CsO$_{2}$Pr (P6$_{3}$/mmc, No. 194) by r2SCAN meta-GGA => heat of formation -2.7 eV per atom
As$_{2}$CdPd$_{7}$ (I4/mmm, No. 139) by r2SCAN meta-GGA => heat of formation -0.4 eV per atom
orthorhombic CaHfO$_{3}$ (Pnma, No. 62) by r2SCAN meta-GGA => heat of formation -3.7 eV per atom [experiment: formation enthalpy = -425.1 kcal/mol (298 K)]
AuCdCsS$_{2}$ (Cmme, No. 67) by r²SCANh => heat of formation -0.9 eV per atom